Calculated properties

When Ge on S's site in galena (PbS) (Fm-3m) is calculated with r2SCAN+rVV10, the nearest-neighbour distance d_NN of Ge (neighbour: Pb), charge -1 is 2.87 Å, the Ge displacement from the ideal lattice site, charge state -1 is 0.01 Å, the nearest-neighbour distance d_NN of Ge (neighbour: Pb), charge -2 is 2.86 Å and the Ge displacement from the ideal lattice site, charge state -2 is 0.00 Å.